{"compound": "CuAl2", "space_group": "I4/mcm", "system": "unsupported (100) film with a thickness of 0.8 nm, made, 8 atomic layers, Al termination on both faces, as-cut d12 = 1.09 Å to the subsurface Al layer, ordered H overlayer on the top face, coverage 3.5 atoms nm⁻², T = 300 K, I ∥ [001]", "method": "PBEsol on rescaled r2SCAN geometries", "remark": "not checked against measurements", "width-normalized ballistic conductance [G₀/nm]": 7.83, "Sharvin conductance per unit area [×10¹⁵ S/m²]": 0.757, "conductance per unit cross section relative to bulk in the ballistic limit": 0.662, "(σ/τ)/(σ/τ)_bulk at equal constant τ": 0.513, "ballistic conductance relative to the clean film along the same crystal direction": 0.888}
{"compound": "TaP", "space_group": "I4_1md", "system": "unsupported (001) film with a thickness of 1.14 nm, made, 8 atomic layers thick, inequivalent surfaces, Ta-terminated top covered by an ordered oxygen overlayer at 9 atoms nm⁻², T = 300 K, current ∥ the more conductive in-plane ⟨100⟩ axis", "method": "RPBE on rescaled r2SCAN geometries", "remark": "not checked against measurements", "width-normalized ballistic conductance [G₀/nm]": 4.48, "Sharvin conductance per unit area [×10¹⁵ S/m²]": 0.303, "conductance per unit cross section relative to bulk in the ballistic limit": 6.00, "(σ/τ)/(σ/τ)_bulk at equal constant τ": 5.52}